DFT results

Formula, System, Theory, Remark, "Core-level O 1s binding energy (from the vacuum level of the adsorbate-free surface, calibrated to one measured line) [eV]", Core-level O 1s binding-energy shift (relative to the substrate's own line) [eV]
pristine α-Al2O3(0001), "O atom (in C2H3O2; bonded to C; accepting an H bond from O) of reacted acetic acid (split into C2H3O2 (on Al) and H (on O)), coverage 0.73 per nm²", HSE06 ΔSCF on r2SCAN+rVV10 geometries, other products may be lower, 537.06, 1.82
"dried amorphous SiO2, with strained, exposed Si and 1.4 free OH per nm²", "surface O atom (bonded to H and Si; donating an H bond to O; 0.8 Å below the adsorbate-free surface's top heavy atom) beside reacted BuPO3H2 (split into C4H10O3P (on Si) and H (on O)), coverage 0.69 per nm²", HSE06 ΔSCF on r2SCAN+rVV10 geometries, "its lab check passed, but had no case like this; one small patch, and a learned potential made the glass; the surface is metastable, as it has a lower form; other products may be lower", 537.62, -0.54
am-HfO2 with a surface OH concentration of 6.7 per nm², "O atom (bonded to C and Hf; accepting an H bond from O) of intact adsorbed Hf(OMe)4, coverage 0.84 per nm²", PBEsol ΔSCF on r2SCAN+rVV10 geometries, "its lab check passed, but had no case like this; one small patch, and a learned potential made the glass", 536.07, 1.56